Calculated properties

Calculations on a 2D sheet of TaSnSe2S2 with PBE (remark: doubtful: it includes the strain energy of another functional's geometry) yield an enthalpy of mixing from the two-dimensional end members TaSnS4 and TaSnSe4 of the same structure type of -7.206 meV per atom.